Within PBE, GeSi₂N₄ [Cc] (uniaxial strain ε = +0.5% along [010]) is found to have an electron effective mass of 0.43 electron masses.
Within r2SCAN, CuGaSiO₄ [Cc] (+0.5% equibiaxial strain in (001)) is found to have a lattice constant a of 6.050 Å, a lattice constant b of 10.45 Å, a lattice constant c of 5.668 Å, a density of 4.717 g/cm³, a mean distance to the nearest neighbour of 1.693 Å and a shortest distance from Si to its first shell of neighbours of 1.595 Å.
PtPdGeSi [P2₁/m] (+0.5% equibiaxial strain in (001)) was studied in PBE, where its longest distance from Ge to its first shell of neighbours equals 2.985 Å and its strain normal to the (001) plane equals -0.568 %.
Within r2SCAN, Al₂SeS [P3m1] is found to have a theoretical smallest direct gap of 2.716 eV.